DFT (r2SCAN) gives ScInO$_{3}$ (scandium indium oxide) (R$\bar{3}$) (at T = 300 K) a lattice thermal conductivity of 11 W/m·K, a lattice thermal conductivity κ$_{pure}$ of isotopically pure material of 11 W/m·K, a phonon thermal conductivity for a grain size of 100 nm of 6.0 W/m·K, a lattice component of thermal diffusivity of 4.3 mm²/s, an isochoric heat capacity per unit volume of 2.66 MJ/(m³ K) and an anharmonic linewidth/frequency (heat-capacity-weighted, %) of 1.7.
DFT (r2SCAN) predicts that CuBSeS (Cc) (at T = 600 K) has an a-axis lattice thermal conductivity of 3.7 W/m·K, a κ$_{lat}$ (b axis) of 3.3 W/m·K and a κ$_{L}$ along c of 4.1 W/m·K.
r2SCAN+U+rVV10 gives Mn$_{2}$PdO$_{6}$ (manganese palladium oxide) (C2/m) (at T = 600 K) a lattice thermal conductivity of 42 W/m·K, a lattice thermal conductivity κ$_{pure}$ of isotopically pure material of 43 W/m·K, a phonon thermal conductivity for a grain size of 100 nm of 26 W/m·K, a lattice component of thermal diffusivity of 12 mm²/s, an isochoric heat capacity per unit volume of 3.47 MJ/(m³ K) and an anharmonic linewidth/frequency (heat-capacity-weighted, %) of 0.74.
DFT (r2SCAN) predicts that MgCd$_{3}$O$_{4}$ (magnesium cadmium oxide) (P$\bar{4}$3m) (at T = 300 K) has a lattice thermal conductivity of 10 W/m·K, a lattice thermal conductivity κ$_{pure}$ of isotopically pure material of 11 W/m·K, a phonon thermal conductivity for a grain size of 100 nm of 6.3 W/m·K, a lattice component of thermal diffusivity of 4.6 mm²/s, an isochoric heat capacity per unit volume of 2.26 MJ/(m³ K) and an anharmonic linewidth/frequency (heat-capacity-weighted, %) of 1.2.